Calculated properties

compound & symmetry & functional & mean distance from Cl to its 3 nearest neighbours [Å] \\
\hline
Ca$_2$Cl$_3$F & Pmn2$_1$ & r2SCAN & 2.848 \\